DFT results

compound & symmetry & method & result \\
\hline
SrAu2Ga2Sn & P-3m1 & r²SCAN & magnitude of C$_{Q}$(Ga) 41.1 MHz; highest zero-field quadrupole resonance frequency of the Ga nuclei 20.6 MHz \\
LaPdAg2In4 & R-3m & r²SCAN & magnitude of C$_{Q}$(Pd) 32.8 MHz; highest zero-field quadrupole resonance frequency of the Pd nuclei 9.83 MHz; main component V$_{zz}$ of the EFG tensor at Ag 1.26 ×10²¹ V/m²; EFG asymmetry parameter η at the Ag site 0.00 \\
ZnBeS$_{2}$ & Pmc2$_{1}$, orthorhombic & r²SCAN & magnitude of C$_{Q}$(Be) 0.085 MHz; highest zero-field quadrupole resonance frequency of the Be nuclei 0.048 MHz \\
InCrAsO$_{6}$ & P4$_{2}$nm, tetragonal & r2SCAN+U & magnitude of C$_{Q}$(Cr) 30.7 MHz; highest zero-field quadrupole resonance frequency of the Cr nuclei 15.5 MHz; main component V$_{zz}$ of the EFG tensor at As 1.67 ×10²¹ V/m²; EFG asymmetry parameter η at the As site 0.89; magnitude of C$_{Q}$(As) 12.6 MHz; highest zero-field quadrupole resonance frequency of the As nuclei 7.08 MHz \\
Sc$_{4}$RuCu$_{2}$Zn & R-3m, rhombohedral & r²SCAN & magnitude of C$_{Q}$(Cu) 2.91 MHz; highest zero-field quadrupole resonance frequency of the Cu nuclei 1.45 MHz; main component V$_{zz}$ of the EFG tensor at Zn -0.21 ×10²¹ V/m²; EFG asymmetry parameter η at the Zn site 0.00; magnitude of C$_{Q}$(Zn) 0.605 MHz; highest zero-field quadrupole resonance frequency of the Zn nuclei 0.182 MHz \\
CuSe6Br2 & P-1 & r2SCAN+rVV10 & magnitude of C$_{Q}$(Br) 180 MHz; highest zero-field quadrupole resonance frequency of the Br nuclei 90.5 MHz \\
CrPd$_{6}$Bi & P4/mmm, tetragonal & r²SCAN & magnitude of C$_{Q}$(Bi) 26.8 MHz; highest zero-field quadrupole resonance frequency of the Bi nuclei 4.46 MHz \\
Y$_{2}$CuGe & P2$_{1}$/m, monoclinic & r²SCAN & magnitude of C$_{Q}$(Ge) 3.17 MHz; highest zero-field quadrupole resonance frequency of the Ge nuclei 0.527 MHz \\
Sc2HfTe4 & C2/m & r2SCAN+rVV10 & magnitude of C$_{Q}$(Hf) 1507 MHz; highest zero-field quadrupole resonance frequency of the Hf nuclei 299 MHz \\
SrSbAs & P21/m & r2SCAN+rVV10 & magnitude of C$_{Q}$(Sb) 520 MHz; highest zero-field quadrupole resonance frequency of the Sb nuclei 155 MHz; main component V$_{zz}$ of the EFG tensor at As 24.3 ×10²¹ V/m²; EFG asymmetry parameter η at the As site 0.81; magnitude of C$_{Q}$(As) 183 MHz; highest zero-field quadrupole resonance frequency of the As nuclei 101 MHz \\
Ti2PtCuGa2 & P-6m2 & r²SCAN & magnitude of C$_{Q}$(Cu) 15.3 MHz; highest zero-field quadrupole resonance frequency of the Cu nuclei 7.67 MHz \\
MnNi$_{2}$Pd & P4/mmm, tetragonal & r²SCAN & magnitude of C$_{Q}$(Ni) 4.28 MHz; highest zero-field quadrupole resonance frequency of the Ni nuclei 2.37 MHz; main component V$_{zz}$ of the EFG tensor at Pd -0.71 ×10²¹ V/m²; EFG asymmetry parameter η at the Pd site 0.00; magnitude of C$_{Q}$(Pd) 11.3 MHz; highest zero-field quadrupole resonance frequency of the Pd nuclei 3.38 MHz \\
C4H10CuIN2 & C2/m & r2SCAN+rVV10 & magnitude of C$_{Q}$(Cu) 28.3 MHz; highest zero-field quadrupole resonance frequency of the Cu nuclei 16.1 MHz; main component V$_{zz}$ of the EFG tensor at I 25.5 ×10²¹ V/m²; EFG asymmetry parameter η at the I site 0.38; magnitude of C$_{Q}$(I) 425 MHz; highest zero-field quadrupole resonance frequency of the I nuclei 124 MHz \\
RbMnZrF7 & Cmcm & r2SCAN+U & magnitude of C$_{Q}$(Mn) 13.4 MHz; highest zero-field quadrupole resonance frequency of the Mn nuclei 3.98 MHz; main component V$_{zz}$ of the EFG tensor at Zr 3.34 ×10²¹ V/m²; EFG asymmetry parameter η at the Zr site 0.05; magnitude of C$_{Q}$(Zr) 14.2 MHz; highest zero-field quadrupole resonance frequency of the Zr nuclei 4.26 MHz \\
tetragonal BiOCl & P4/nmm, tetragonal & r2SCAN+rVV10 & magnitude of C$_{Q}$(O) 0.230 MHz; highest zero-field quadrupole resonance frequency of the O nuclei 0.069 MHz; main component V$_{zz}$ of the EFG tensor at Cl -3.12 ×10²¹ V/m²; EFG asymmetry parameter η at the Cl site 0.00; magnitude of C$_{Q}$(Cl) 6.16 MHz; highest zero-field quadrupole resonance frequency of the Cl nuclei 3.08 MHz \\
SrZnIn$_{4}$ & Cmcm, orthorhombic & r²SCAN & magnitude of C$_{Q}$(Zn) 0.472 MHz; highest zero-field quadrupole resonance frequency of the Zn nuclei 0.139 MHz \\